First-principles data

amorphous SiO2 with 4.1 OH/nm², band of the symmetric C-H stretch of CH2 bonded to C and N (2 modes per cell) at the reacting site after the step O-H* + Hf(NEtMe)4 → O-Hf(NEtMe)3* + HNEtMe, 1.5 nm² cell
functional: rev-vdW-DF2
remark: one small patch, and a learned potential made the glass; the product may have lower forms
bond length averaged over the stretching bonds: 1.111 angstrom

hydrogen-terminated silicon (100)-(2×1) with one hydrogen atom at each end of every dimer, band of the Si-C stretch of CH2 bonded to C and Si (mixed with the skeletal bend at Si bonded to C, two Cl and Si; one mode per cell) at the reacting site after the step Si-H* + Si(nPr)Cl3 → Si-Si(nPr)Cl2* + HCl, 1.2 nm² cell
functional: DFT (PBEsol)
remark: the product may have lower forms
bond length averaged over the stretching bonds: 1.867 angstrom

(0001)-oriented β-Si3N4 with 6.0 NH2 and 6.0 NH surface species per nm², band of the C-H stretch of CH3 bonded to N (the highest in wavenumber of 3 such; 3 modes per cell) at the reacting site after the step N-H* + Hf(NMe2)4 → N-Hf(NMe2)3* + HNMe2, 1.5 nm² cell
functional: rev-vdW-DF2
remark: the product may have lower forms
bond length averaged over the stretching bonds: 1.101 angstrom